Calculated properties

According to DFT-HSE06, scheelite lithium gadolinium fluoride has a total (electronic + ionic) dielectric constant of 8.1.

At the RPBE level, barium nickel fluoride (BaNiF4) [Cmc2_1, No. 36] shows a total (electronic + ionic) dielectric constant of 13.7.